La3MnInS7 (P63) / r²SCAN / net moment: 0.00 μB/atom
CeO$_{7}$RbTa$_{2}$ (P4/mmm) / r²SCAN+U / net moment: 0.00 μB/atom